DFT results

r2SCAN ΔSCF on r2SCAN+rVV10 geometries gives a B atom (bonded to 3 C, and to O of the surface) of intact adsorbed BMe3 on bare, unpassivated (0001) surface of the α polymorph of Al2O3 (coverage 0.73 per nm²) (remark: its lab check passed, but had no case like this) a binding energy Eb of the boron 1s level with respect to the vacuum level of the surface without adsorbates (calibrated to one measured line) of 195.12 eV.